| Crystal | Space group | System | Method | Result |
|---|---|---|---|---|
| rhombohedral SrZn3 | R-3m, no. 166 | - | DFT (PBEsol) | lowest zone-centre optic mode frequency (negative when imaginary) 57.48 cm-1 |
| TaNi9Si2 | P4/mmm | neutral Ni vacancy (site 2 of 4), 48-atom cell | DFT (PBEsol) | density of states N(E) averaged over approximately E_F ± 0.4 eV 0.453 states/eV per atom |
| rhombohedral AlAs3In4Sb2 | R3m, no. 160 | bismuth at the antimony position (next to 4 In), 1-in-8 replacement | r2SCAN+D3(BJ) | substitution energy E_sub 0.49 eV |
| cubic Cu2Ti | Fd-3m, no. 227 | tantalum at the titanium position, 1-in-8 replacement | DFT (r2SCAN) | lattice constant a 6.867 Å; doped-site bond distance d_avg, averaged over the 16 nearest neighbours 2.870 Å; change in average atomic volume 0.026 % |